## RuGa2 (space group Fddd, No. 70), on the lattice of FeGa2
PBEsol+DMFT results
theoretical band gap: 0.22 eV
expt.: unstrained RuGa2 (Fddd): band gap 0.42 eV (thermal gap)

## Sc3TiN4 (space group P2/c, No. 13)
PBEsol+DMFT results
largest lasting moment of a d shell in the paramagnet: 0.053 μB
largest instantaneous moment of a d shell: 1.345 μB
mass enhancement of the quasiparticles: 1.074

## NbNiMo4 (space group Cmmm, No. 65)
SevenNet-0 (machine-learned potential) results
remark: without LO-TO splitting
highest zone-center phonon: 214 cm-1

## InSbF6 (space group R-3), on the lattice of InAsF6
HSE06 results
remark: doubtful: two programs disagree under PBEsol
electron effective mass: 0.79 m_e

## TaCoAg (space group Cmcm, No. 63), +1.6% uniaxial strain along [010], other dimensions held
PBEsol results
density of states within about 0.2 eV of the Fermi level: 0.634 states/eV per atom
energy relative to the unstrained cell: 2.380 meV/atom
uniaxial stress, positive in tension: 3.332 GPa

## Mn6ZnGeN2 (space group P4/mmm, No. 123)
PBEsol results
magnetic moment: 0.58 μB/atom

## Sc5Ag4Al (space group P4/mmm)
HSE06 results
volume: 20.1 Å³/atom

## C12H14N4O6Zn (space group P-1, No. 2), at 1 GPa
LDA results
remark: doubtful
hole mass (harmonic mean over directions): 2.512 m_e

## KAlTe2 (space group P42/m)
r2SCAN results
density: 2.750 g/cm³
mean distance to the nearest neighbour: 2.850 Å
lattice constant a: 7.841 Å
lattice constant c: 6.312 Å
shortest distance from Al to another atom: 2.628 Å

## Ru4Co2PtNi (space group Amm2, No. 38)
AM05 results
magnetic moment: 0.41 μB/atom

## InBiS2 (space group R-3m), +1.6% biaxial strain in the (0001) plane
MACE-MPA-0 (machine-learned potential) results
volume: 26.7 Å³/atom

## SbSc3S4Te2 (space group Cm, No. 8)
HSE06 results
theoretical smallest direct gap: 2.843 eV
hole mass (harmonic mean over directions): 1.159 m_e

## KAuCl4 (space group C2/c, No. 15), on the lattice of RbAuCl4
r2SCAN results
remark: doubtful: the result may have an error that comes from the set-up or the analysis
electron effective mass: 8.15 m_e

## MoIrCo6 (space group P4/mmm)
PBEsol+SOC results
magnetic moment: 0.55 μB/atom

## La2YIn3S6 (space group C2/m, No. 12)
PBEsol results
volume: 26.6 Å³/atom

## VNi2Te6 (space group C2/m, No. 12), at 6 GPa
HSE12s results
largest spin moment on one atom: 1.957 μB

## BaSrPbRuO6 (space group F-43m, No. 216)
PBEsol results
remark: not the ground state
density of states within about 0.2 eV of the Fermi level: 0.225 states/eV per atom
spin polarisation near the Fermi level: -47.16 %
largest spin moment on one atom: 2.002 μB

## Ga4AlBAs6 (space group P3m1, No. 156)
r²SCAN0 results
theoretical smallest direct gap: 1.620 eV

## Pd2NiSi4 (space group C2/m, No. 12)
HSE06 results
density of states within about 0.2 eV of the Fermi level: 0.264 states/eV per atom

## Ga2AlB2N5 (space group R3m, No. 160), at 6 GPa
PBEsol results
electron effective mass: 0.42 m_e

## TaW2Mo13 (space group P4/mmm)
PET-MAD-S 1.6 (machine-learned potential) results
elastic constant C44: 96.05 GPa
Poisson's ratio (Hill average): 0.272
longitudinal speed of sound in a polycrystal: 5.192 km/s
transverse speed of sound in a polycrystal: 2.907 km/s
elastic Debye temperature: 382.8 K

## ZnGeO3 (space group R-3, No. 148)
evGW@r²SCAN results
theoretical smallest direct gap: 4.510 eV

## InGaPSb (space group P222_1, No. 17), +1% biaxial strain in the (001) plane
SG4 results
energy relative to the unstrained cell: 1.304 meV/atom
mean in-plane stress, positive in tension: 0.824 GPa

## SrSb2O4 (space group R-3m, No. 166)
r²SCAN+D3(BJ) results
remark: doubtful: the cell is unstable against strain in DFT
elastic constant C11: 104.2 GPa
elastic constant C12: 104.3 GPa
elastic constant C13: 16.41 GPa
elastic constant C33: 48.58 GPa
elastic constant C44: -6.27 GPa

## Mg3WPd12 (space group P4/mmm)
EAM (force field) results
elastic constant C44: 49.71 GPa
Poisson's ratio (Hill average): 0.392
longitudinal speed of sound in a polycrystal: 4.132 km/s
transverse speed of sound in a polycrystal: 1.739 km/s
elastic Debye temperature: 232.1 K

## Fe4Cd3Ge (space group P4/mmm, No. 123)
PBEsol results
density: 9.207 g/cm³
mean distance to the nearest neighbour: 2.638 Å
lattice constant a: 2.825 Å
lattice constant c: 14.31 Å
mean distance from the Cd site to its 8 nearest neighbours: 2.786 Å

## Zr2PtNi3In2 (space group P-4m2, No. 115)
LDA results
density of states within about 0.2 eV of the Fermi level: 0.737 states/eV per atom

## ZrHg2Sb (space group I-4m2, No. 119), -0.8% biaxial strain in the (001) plane
HSE06 results
theoretical band gap: 0.00 eV

## ScTi2VO6 (space group R3, No. 146), R3 order with 88% unlike pairs
mBEEF results
remark: doubtful: it includes the strain energy of another functional's geometry
energy relative to the R3 order with 100% unlike pairs: 5.437 meV/atom

## TaNbAl6 (space group Cmmm, No. 65)
HSE06 results
theoretical band gap: 0.00 eV

## SrAuIn3 (space group I4mm, No. 107)
HSEsol results
volume: 25.5 Å³/atom

## HfNiGe (space group P4/nmm, No. 129)
MACE-MPA-0 (machine-learned potential) results
formation energy: -0.69 eV/atom